DFT (r2SCAN) run on Y8P3NS3 [R-3m, No. 166] finished: S 3p orbital occupancy per atom = 4.7, band center ε_3p − E_F of occupied S states = -5.15 eV
r2SCAN+U+rVV10 run on TlFeI3 [Pnma] finished: Tl 6s orbital occupancy per atom = 2.0, mean energy of the filled thallium 6s states measured from the valence band edge = -4.17 eV, Tl 6p orbital occupancy per atom = 1.0, Fe 3d orbital occupancy per atom = 6.3, mean energy of the filled iron 3d states measured from the valence band edge = -4.08 eV, I 5p orbital occupancy per atom = 5.4
DFT (r2SCAN) run on MnPd4Ag3 [I4/mmm] finished: Mn 3d orbital occupancy per atom = 5.4, band center ε_3d − E_F of occupied Mn states = -3.02 eV, Pd 4d orbital occupancy per atom = 9.5, band center ε_4d − E_F of occupied Pd states = -2.21 eV, Ag 4d orbital occupancy per atom = 9.8, band center ε_4d − E_F of occupied Ag states = -4.41 eV
DFT (r2SCAN) run on Ni3MgCaB [P6/mmm, No. 191] finished: Ni 3d orbital occupancy per atom = 8.9, band center ε_3d − E_F of occupied Ni states = -2.07 eV, B 2p orbital occupancy per atom = 2.9, band center ε_2p − E_F of occupied B states = -4.27 eV
r2SCAN+rVV10 run on lutetium thiophosphate [P21/c, No. 14] finished: Lu 5d orbital occupancy per atom = 1.8, Lu 4f orbital occupancy per atom = 14, mean energy of the filled lutetium 4f states measured from the valence band edge = -4.02 eV, P 3p orbital occupancy per atom = 2.8, S 3p orbital occupancy per atom = 4.5, mean energy of the filled sulfur 3p states measured from the valence band edge = -2.35 eV
DFT (r2SCAN) run on SnFe3Mg2 [R-3m, No. 166] finished: Fe 3d orbital occupancy per atom = 6.8, band center ε_3d − E_F of occupied Fe states = -2.51 eV, Sn 5s orbital occupancy per atom = 1.5, band center ε_5s − E_F of occupied Sn states = -8.52 eV, Sn 5p orbital occupancy per atom = 3.7, band center ε_5p − E_F of occupied Sn states = -3.79 eV
r2SCAN+rVV10 run on C22H20B2F8N4 [P-1, No. 2] finished: C 2p orbital occupancy per atom = 2.8, mean energy of the filled carbon 2p states measured from the valence band edge = -4.73 eV, H 1s orbital occupancy per atom = 0.7, mean energy of the filled hydrogen 1s states measured from the valence band edge = -5.60 eV, B 2p orbital occupancy per atom = 0.8, mean energy of the filled boron 2p states measured from the valence band edge = -6.01 eV
r2SCAN+rVV10 run on Zr2At5Cl [Amm2, No. 38] finished: Zr 4d orbital occupancy per atom = 2.8, mean energy of the filled zirconium 4d states measured from the valence band edge = -3.30 eV, At 6p orbital occupancy per atom = 5.2, mean energy of the filled astatine 6p states measured from the valence band edge = -3.52 eV, Cl 3p orbital occupancy per atom = 5.4, mean energy of the filled chlorine 3p states measured from the valence band edge = -5.57 eV
DFT (r2SCAN) run on Al9Ni3Gd [R32, No. 155] finished: Al 3p orbital occupancy per atom = 2.2, band center ε_3p − E_F of occupied Al states = -3.53 eV
DFT (r2SCAN) run on Ga2CuPdSr [I-4m2, No. 119] finished: Pd 4d orbital occupancy per atom = 9.4, band center ε_4d − E_F of occupied Pd states = -3.35 eV, Cu 3d orbital occupancy per atom = 9.7, band center ε_3d − E_F of occupied Cu states = -3.10 eV, Ga 4s orbital occupancy per atom = 1.4, band center ε_4s − E_F of occupied Ga states = -6.42 eV
DFT (r2SCAN) run on Ga6Mg2La [P6/mmm, No. 191] finished: Ga 4p orbital occupancy per atom = 2.5, band center ε_4p − E_F of occupied Ga states = -3.04 eV
DFT (r2SCAN) run on CdCe2N2Se2 [P42/nmc, No. 137] finished: Ce 5d orbital occupancy per atom = 1.8, mean energy of the filled cerium 5d states measured from the valence band edge = -2.74 eV, Ce 4f orbital occupancy per atom = 1.0, mean energy of the filled cerium 4f states measured from the valence band edge = -1.25 eV, Cd 4d orbital occupancy per atom = 10, mean energy of the filled cadmium 4d states measured from the valence band edge = -8.33 eV